DFT results

Q: What does r²SCAN give for dissolved Na in trigonal V2N in P-31m, no. 162 (rich limits set by the pure elements or spontaneous vacancies, ignoring other compounds) (remark: this method missed its lab check)?
A: The equilibrium E_a for V-vacancy-assisted diffusion from the ground-state site, V-rich is 5.10 eV and the equilibrium activation energy for diffusion by the V vacancy mechanism, relative to its most stable site (N-rich limit) is 3.45 eV.